revPBE predicts that AlInO₃ (Pm3̄m) has a formation energy from the elements of -1.73 eV atom⁻¹.
PBE+D3(BJ) predicts that ordered Sn₀.₅Ge₀.₅Se₂ (P3̄m1) has a formation energy from the elements of -0.24 eV atom⁻¹.
MACE-MPA-0 (machine-learned potential) predicts that Ge₂HfO₆Ti (Pmm2) has a formation energy from the elements of -2.40 eV atom⁻¹.
LDA predicts that AlAsIn₃Sb₃ (R3m) (remark: doubtful: it includes the strain energy of another functional's geometry) has a formation energy from the elements of -0.10 eV atom⁻¹.
r2SCAN predicts that SnWO5 (Pm) (remark: doubtful: it includes the strain energy of another functional's geometry) has a formation energy from the elements of -1.95 eV atom⁻¹.
PBE predicts that Al₂As₅Ga₂In (R3m) has a formation energy from the elements of -0.38 eV atom⁻¹.
PET-MAD-S 1.6 (machine-learned potential) predicts that PtTe₄W (Cm) (remark: doubtful: it includes the strain energy of another functional's geometry) has a formation energy from the elements of -0.14 eV atom⁻¹.
PW91 gives Ba2SnTiO6 (Amm2) (remark: doubtful: it includes the strain energy of another functional's geometry) a formation energy from the elements of -2.67 eV atom⁻¹.
PBEsol predicts that GeMoRuSi (Pmm2) (remark: doubtful: it includes the strain energy of another functional's geometry) has a formation energy from the elements of -0.26 eV atom⁻¹.
PBEsol gives Al₅W (P6₃22) (remark: doubtful: it includes the strain energy of another functional's geometry) a formation energy from the elements of -0.16 eV atom⁻¹.
LDA gives Al₂FeLa₃O₉ (Cmmm) (remark: doubtful: it includes the strain energy of another functional's geometry) a formation energy from the elements of -3.39 eV atom⁻¹.
MACE-MPA-0 (machine-learned potential) gives AlIr₂W (Fm3̄m) a formation energy from the elements of -0.16 eV atom⁻¹.
SCAN gives a two-dimensional crystal of Br₃Cr (remark: doubtful: it includes the strain energy of another functional's geometry) a formation energy from the elements of -1.26 eV atom⁻¹.
SevenNet-0 (machine-learned potential) gives In₂SSi (R3m) a formation energy from the elements of -0.15 eV atom⁻¹.
PBE gives HfO₈TaTi₂ (Pmmm) a formation energy from the elements of -3.04 eV atom⁻¹.
PET-OMat-S (machine-learned potential) gives BaCuInH6 (F-43m) a formation energy from the elements of -0.05 eV atom⁻¹.
PET-MAD-S 1.6 (machine-learned potential) gives a two-dimensional crystal of MoReSe₄ a formation energy from the elements of -0.46 eV atom⁻¹.
PET-OMAD-S (machine-learned potential) predicts that PbZrS3 (R3m) (remark: doubtful: it includes the strain energy of another functional's geometry) has a formation energy from the elements of -1.07 eV atom⁻¹.
PBE+D3(BJ) gives ClMg₂P (R3m) a formation energy from the elements of -0.85 eV atom⁻¹.
PBE predicts that W3TiSe6Te2 (Pmm2) (remark: doubtful: it includes the strain energy of another functional's geometry) has a formation energy from the elements of -0.47 eV atom⁻¹.
r2SCAN gives InO₃Ta (R32) (remark: doubtful: it includes the strain energy of another functional's geometry) a formation energy from the elements of -2.23 eV atom⁻¹.
PBEsol gives Hf₂N₅V₃ (R3̄m) a formation energy from the elements of -1.43 eV atom⁻¹.
r2SCAN predicts that S₃SeSnTi (P3m1) (remark: doubtful: it includes the strain energy of another functional's geometry) has a formation energy from the elements of -0.93 eV atom⁻¹.
r2SCAN+D3(BJ) predicts that Zn6SSe5 (R3) has a formation energy from the elements of -0.85 eV atom⁻¹.